Computed values

Q: What does r2SCAN+rVV10 give for P-3m1 PdTe2(0001) on P-3m1 CaMg2N2(0001) (remark: this method failed a lab check: work of separation)?
A: The work per unit area to separate the interface into two free surfaces is 0.704 J/m2.